Calculated properties

An In atom (bonded to 6 O at 2.05 to 2.56 Å) in amorphous phase of InGaZnO<sub>4</sub> (3 K/ps quench) (pristine, quenched model 2) was studied in r²SCAN with semicore states (remark: such values missed their lab check, which had only other elements; a learned potential made the glass), where its ¹¹⁵In NMR quadrupolar coupling parameter C_Q equals 343 MHz.

The etch step (*O)3ZrF + HF(g) → (*O)2ZrF2···*OH (HF adding across the Zr-O back bond; Zr in place of the reacting Si atom) on α-cristobalite SiO2(101) with 4.9 single silanols per nm² (1.63 nm² cell) was studied in r²SCAN+rVV10 (remark: so low a frequency is only rough), where its lower limit of the transition-state imaginary vibrational frequency equals 186 cm-1.